Calculated properties

Formula & Case & Theory & Remark & Result \\
\hline
a-In-Zn-O (cation ratio In:Zn = 2:1) & hydroxyl's O at interstitial H (charge +1) & HSE06 ΔSCF on r2SCAN geometries & a learned potential made the glass; some sites aren't minima in HSE06; some sites include a lasting rearrangement of the glass & dispersion (1 s.d.) of oxygen 1s core-level shifts among 32 sites 0.34 eV \\
a-InGaZnO (In:Ga:Zn = 10:1:1) & O atom (of those within 4 Å) whose 1s level changes most at an O vacancy holding one H (charge +1) & r2SCAN ΔSCF & not checked against measurements; a learned potential made the glass; some sites aren't minima in HSE06 & dispersion (1 s.d.) of oxygen 1s core-level shifts among 21 sites 0.34 eV \\
a-In-Ga-O (cation ratio In:Ga = 3:1) & O atom (of those within 4 Å) whose 1s level changes most at an O vacancy holding one H (charge -1; with two electrons trapped on metals) & LAK ΔSCF on r2SCAN geometries & not checked against measurements; a learned potential made the glass; most sites may ionize in a larger cell; some sites aren't minima in HSE06; some sites include a lasting rearrangement of the glass; most sites are probably less stable than at charge +1 & dispersion (1 s.d.) of oxygen 1s core-level shifts among 18 sites 0.44 eV \\
low-density a-InGaZnO4 (ρ = 5.24 g/cm³) & hydroxyl's O at interstitial H (charge -1; with two electrons trapped on metals) & r2SCAN ΔSCF & a learned potential made the glass; some sites may ionize in a larger cell; some sites aren't minima in HSE06; most sites include a lasting rearrangement of the glass; most sites are probably less stable than at charge +1 & dispersion (1 s.d.) of oxygen 1s core-level shifts among 34 sites 0.41 eV \\
amorphous In-Zn oxide (In:Zn = 1:5) & hydroxyl's O at interstitial H (charge +1) & HSE06 ΔSCF on r2SCAN geometries & a learned potential made the glass; some sites include a lasting rearrangement of the glass & dispersion (1 s.d.) of oxygen 1s core-level shifts among 27 sites 0.40 eV \\
a-InGaZnO (In:Ga:Zn = 4:2:3) & hydroxyl's O at interstitial H (charge +1) & LAK ΔSCF on r2SCAN geometries & a learned potential made the glass; some sites aren't minima in HSE06; some sites include a lasting rearrangement of the glass & dispersion (1 s.d.) of oxygen 1s core-level shifts among 24 sites 0.37 eV \\
a-InGaZnO (In:Ga:Zn = 1:2:1) & O atom (of those within 4 Å) whose 1s level changes most at interstitial H (charge -1) & r2SCAN ΔSCF & not checked against measurements; a learned potential made the glass; most sites include a lasting rearrangement of the glass; most sites probably have a lower form & dispersion (1 s.d.) of oxygen 1s core-level shifts among 31 sites 0.44 eV \\